r2SCAN run on ScPt5Zn4 [P4/mmm] finished: interband imaginary permittivity ε″ at 0.5 eV = 52, interband imaginary permittivity ε″ at 0.75 eV = 59, interband imaginary permittivity ε″ at 1 eV = 45, interband imaginary permittivity ε″ at 1.25 eV = 38, interband imaginary permittivity ε″ at 1.5 eV = 27, interband imaginary permittivity ε″ at 2 eV = 16
r2SCAN run on LaZnSn [P-6m2] finished: interband imaginary permittivity ε″ at 0.5 eV = 1.6, interband imaginary permittivity ε″ at 0.75 eV = 2.8, interband imaginary permittivity ε″ at 1 eV = 9.5, interband imaginary permittivity ε″ at 1.25 eV = 19, interband imaginary permittivity ε″ at 1.5 eV = 34, interband imaginary permittivity ε″ at 2 eV = 12